Calculated properties

formula & system & functional & remark & transition-state energy relative to the adsorbed reactant [eV] \\
\hline
splitting of surface-bound SiOC(CH3)(CHC(CH3)(O)) into surface-bound acac and one Si adatom on the (100) face of Ir & acac: acetylacetonate & r2SCAN+rVV10//rev-vdW-DF2 & the same calculation in rev-vdW-DF2 missed its lab check; the barrier may be too low, as DFT didn't follow the whole path & 0.57 \\
decomposition of surface-bound CH3CH(CH3)OH to surface-bound CH3CH(CH3)O and H on Mo(110) with 8.0 coadsorbed Cl atoms per nm² & surface cell area 1.12 nm² & RPBE//rev-vdW-DF2 & the layer rearranges into a higher form than its reference, and a lower one may exist; the reactant is unbound in this method, so this means little & 0.97 \\